First-principles data

Calculations on Rb6Pd2O5 in Cm with r2SCAN + spin-orbit coupling yield a valence-band spin splitting Δv of 13 meV, a spin-splitting parameter α of the valence band of 0.07 eV Å and a spin splitting of the conduction band of 79 meV.

Calculations on Tl2PbZrTe4 in C2/c with r2SCAN+rVV10 yield an energy above hull (E_hull) of 0.0 meV/atom, an atomisation energy per atom of 3.64 eV atom⁻¹, a theoretical density of 7.58 g/cc and a ΔHf (incl. SOC) of -0.610 eV atom⁻¹.